## amorphous InGaZnO4 (cooled at 3 K/ps), O atom (neighbours Ga at 1.88 Å (which has 4 O), Zn at 2.00 Å (3 O), Zn at 2.10 Å (4 O), In at 2.18 Å (5 O); 2.97 Å from the defect) at an O vacancy (charge +2; the missing O was bonded to 1 In, 1 Ga and 2 Zn; nearest metals Zn at 2.2 Å, In at 2.5 Å, Ga at 2.7 Å, Zn at 3.0 Å and In at 3.5 Å), 1 eV broadening, energy scale calibrated to ZnO's measured peak
r2SCAN with half a core hole results
remark: not checked against measurements; a learned potential made the glass; includes a lasting rearrangement of the glass
peak cross-section of the O K-edge absorption (1st of 2 peaks): 1.09 Mb
peak cross-section of the O K-edge absorption (2nd of 2 peaks): 1.33 Mb

## amorphous multicomponent oxide with In, Ga and Zn cations in a mole ratio of 4:2:3, O atom (of a hydroxyl; neighbours Zn at 1.97 Å (which has 4 O), In at 2.15 Å (5 O), Zn at 2.24 Å (4 O); H at 1.005 Å; 1.0 Å from the defect) at interstitial H (charge +1; as a hydroxyl; nearest metals Zn at 2.4 Å, In at 2.5 Å, Zn at 2.6 Å, In at 2.7 Å and Ga at 3.0 Å), 1 eV broadening, energy scale calibrated to ZnO's measured peak
LAK with a full core hole on r2SCAN geometries results
remark: not checked against measurements; a learned potential made the glass
peak cross-section of the O K-edge absorption (1st of 2 peaks): 1.11 Mb
peak cross-section of the O K-edge absorption (2nd of 2 peaks): 1.03 Mb

## amorphous multicomponent oxide with In, Ga and Zn cations in a mole ratio of 3:1:2, O atom (neighbours Zn at 1.90 Å (which has 4 O), In at 2.05 Å (5 O), In at 2.06 Å (6 O)), defect-free, quenched sample 1, 1 eV broadening, energy scale calibrated to ZnO's measured peak
LAK with a full core hole on r2SCAN geometries results
remark: not checked against measurements; a learned potential made the glass
peak cross-section of the O K-edge absorption (1st of 4 peaks): 0.98 Mb
peak cross-section of the O K-edge absorption (2nd of 4 peaks): 0.66 Mb
peak cross-section of the O K-edge absorption (3rd of 4 peaks): 0.65 Mb
peak cross-section of the O K-edge absorption (4th of 4 peaks): 0.40 Mb

## amorphous multicomponent oxide with In, Ga and Zn cations in a mole ratio of 2:1:2, O atom (neighbours Ga at 1.86 Å (which has 4 O), Ga at 1.92 Å (5 O), Zn at 1.97 Å (4 O)), defect-free, quenched sample 1, 1 eV broadening, energy scale calibrated to ZnO's measured peak
LAK with a full core hole on r2SCAN geometries results
remark: not checked against measurements; a learned potential made the glass
peak cross-section of the O K-edge absorption (the only peak): 1.26 Mb